CoFe4SiB2 in I4/mcm | r²SCAN with spin–orbit coupling | magnetocrystalline anisotropy constant: 0.17 MJ/m³ | MAE: 0.016 meV per magnetic atom | magnetic anisotropy field HK: 0.27 T | dimensionless magnetic hardness (κ): 0.30 | theoretical maximum energy product: 273 kJ/m³
stannite-type SnHgCu2S4, gadolinium substituting for mercury (Gd_Hg), growth conditions giving the lowest defect formation energy | r²SCAN with HSE06 band edges (remark: further charges may be stable) | ΔEf(q = +1) with the Fermi energy at the VBM: 0.72 eV | ΔEf(q = 0) with the Fermi energy at the VBM: 1.41 eV
RhBiTeO6 in P-31c | GW (G0W0 from r²SCAN) | calculated E_gap: 2.5 eV
BaLa2MnSe5 in I4/mcm | r²SCAN with spin–orbit coupling | magnetocrystalline anisotropy constant: -0.028 MJ/m³ | MAE: -0.043 meV per magnetic atom
Mn2RaP2 in I4/mmm | r2SCAN meta-GGA | Néel point: 410 K
CuNi9V2 in P4/mmm | r2SCAN meta-GGA | T_Curie: 32 K | molecular-field ordering temperature: 41 K | TCW: 41 K
Hg2Ho in P6/mmm | r2SCAN meta-GGA | Hg-site Vzz: 32.7 ×10²¹ V/m² | ηQ(Hg): 0.00 | absolute value of the nuclear quadrupole coupling constant of mercury: 306 MHz | highest NQR transition frequency for Hg: 153 MHz
Ir3Rh2Co2 in C2/m | r2SCAN meta-GGA | ηQ(Co): 0.56
Cs5PbS4 in Pmmn | r²SCAN+rVV10 | total magnetic moment per atom: 0.0 Bohr magnetons per atom
cubic PbSe(110)/monoclinic CuNbO3(110) heterojunction | r²SCAN+rVV10 with HSE06 band edges (remark: this method missed its lab check) | band offset CBM(PbSe) − CBM(CuNbO3): -0.92 eV
Pd4Co3 in C2/m | r²SCAN with spin–orbit coupling | magnetocrystalline anisotropy constant: 0.52 MJ/m³ | MAE: 0.10 meV per magnetic atom | magnetic anisotropy field HK: 1.4 T | dimensionless magnetic hardness (κ): 0.88 | theoretical maximum energy product: 167 kJ/m³
IrFe2 in Cmcm, 193Ir Mössbauer effect | r2SCAN meta-GGA | Mössbauer quadrupole splitting of iridium: 0.25 mm/s | Ir-site Vzz: 1.58 ×10²¹ V/m² | ηQ(Ir): 0.45
Ba2RhZn in P63/mmc | r²SCAN+rVV10 | electronic density of states at the Fermi level N(EF): 0.61 per eV per atom | unenhanced Sommerfeld coefficient γ: 5.76 mJ/(mol K²)
Be2RbF5 in C2, T = 300 K | r2SCAN meta-GGA | intragrain lattice thermal conductivity along a for a grain size of 100 nm: 2.3 W/mK | lattice thermal conductivity κL of an individual 100 nm crystallite along the b axis: 2.2 W/mK | lattice thermal conductivity along the c axis within a single 100 nm grain: 0.83 W/mK
Hg3S2F2 in I213 | r2SCAN meta-GGA | 1D u_rms(Hg) at 298 K: 0.169 Å | 1D u_rms(S) at 298 K: 0.132 Å | 1D u_rms(F) at 298 K: 0.185 Å
Pt2Ba3 in P-3m1 | r2SCAN meta-GGA | Pt-site Vzz: -6.81 ×10²¹ V/m² | ηQ(Pt): 0.00
Au5HfSc4 in P4/mmm | r2SCAN meta-GGA | T_Curie: 107 K
ordered AlSb0.125As0.875 in F-43m, antimony-site vacancy (V_Sb) | DD-RSH-CAM (remark: further charges may be stable) | (3+/+) transition level above the valence band: 0.09 eV | (3+/+) transition level below the conduction band: 1.71 eV | (+/-) transition level above the valence band: 1.20 eV | (+/-) transition level below the conduction band: 0.60 eV
AuCo2Hf3 in P4/mmm | r2SCAN meta-GGA | Co-site Vzz: 0.23 ×10²¹ V/m² | ηQ(Co): 0.00 | absolute value of the nuclear quadrupole coupling constant of cobalt: 2.35 MHz | highest NQR transition frequency for Co: 0.503 MHz | Au-site Vzz: -9.33 ×10²¹ V/m² | ηQ(Au): 0.00
ordered Hg0.5Cd0.5Te in Pmn21 | r²SCAN+rVV10 | Hg-site Vzz: 0.23 ×10²¹ V/m² | ηQ(Hg): 0.73 | absolute value of the nuclear quadrupole coupling constant of mercury: 2.11 MHz | highest NQR transition frequency for Hg: 1.15 MHz
HgAg2SCl2 in Cmc21 | r²SCAN+rVV10 | Hg-site Vzz: -61.2 ×10²¹ V/m² | ηQ(Hg): 0.18 | absolute value of the nuclear quadrupole coupling constant of mercury: 573 MHz | highest NQR transition frequency for Hg: 288 MHz
Cd(0001) on TiO2(100) (rutile structure) | r²SCAN+rVV10 (remark: this method failed a lab check: a work of adhesion's change between two substrates) | interface separation energy: 0.55 J/m^2 | work of adhesion (lesser of the work of separation and twice the metal surface energy): 0.55 J/m^2 | Young contact angle θY: 78 °
Zn(0001) on KCl(001) | r²SCAN+rVV10 | vertical distance across the interface: 3.17 Å
SnZnIr2 in I4/mmm, 193Ir Mössbauer effect | r2SCAN meta-GGA | Mössbauer quadrupole splitting of iridium: 2.38 mm/s | Ir-site Vzz: 15.5 ×10²¹ V/m² | ηQ(Ir): 0.00
La3AsS6 in Cmc21 | r²SCAN with spin–orbit coupling | thermoelectric power of the undoped crystal at 900 K: 159 μV K⁻¹
Pd2DySi2 in I4/mmm | r2SCAN meta-GGA | lowest plasmon energy: 15.30 eV
IrSrTeO6 in P312 | r2SCAN meta-GGA | 1D u_rms(Sr) at 0 K: 0.041 Å | 1D u_rms(Ir) at 0 K: 0.027 Å | 1D u_rms(Te) at 0 K: 0.030 Å | 1D u_rms(O) at 0 K: 0.056 Å
CrAs2F in P-1 | r2SCAN meta-GGA | resistivity–mean free path product along the worst axis: 77.4 ×10⁻¹⁶ Ω m²
vertical BiBrTe/TiNBr heterostructure of monolayers | r²SCAN+rVV10 | interface dipole barrier: 0.019 eV
Ga6Au3Y2 in P-62m, 197Au Mössbauer effect | r2SCAN meta-GGA | Mössbauer quadrupole splitting of gold: 0.80 mm/s | Au-site Vzz: 7.03 ×10²¹ V/m² | ηQ(Au): 0.65
VLi2Cl4 in Cmmm | r²SCAN with spin–orbit coupling | magnetocrystalline anisotropy constant: 0.0074 MJ/m³ | MAE: 0.0063 meV per magnetic atom
Al2Co9Y in P4/mbm | r²SCAN with spin–orbit coupling | magnetocrystalline anisotropy constant: 0.24 MJ/m³ | MAE: 0.025 meV per magnetic atom | magnetic anisotropy field HK: 0.55 T | dimensionless magnetic hardness (κ): 0.50 | theoretical maximum energy product: 235 kJ/m³